1. SrInBi2 in P4/mmm, tetragonal, V_In (q = 0), 32-site supercell: HSE density of states within about 0.4 eV of the Fermi level 0.417 states/eV per atom
2. Au3InBi2 in C2/m, monoclinic, Zn_In, 1 in every 6 substituted: GGA-PBEsol (remark: doubtful) density of states within about 0.4 eV of the Fermi level 0.331 states/eV per atom
3. Pd3CuO6 in R3, rhombohedral, V_Cu (q = 0), 40-site supercell: GGA-PBEsol density of states within about 0.4 eV of the Fermi level 0.494 states/eV per atom
4. Mn6Co5Ge in Cmmm, orthorhombic: GGA-PBEsol density of states within about 0.4 eV of the Fermi level 0.726 states/eV per atom, spin polarisation near the Fermi level 55.35 %, shear modulus (Hill average) 105.5 GPa, Young's modulus (Hill average) 270.1 GPa, largest spin moment on one atom 2.861 μB, Poisson's ratio (Hill average) 0.280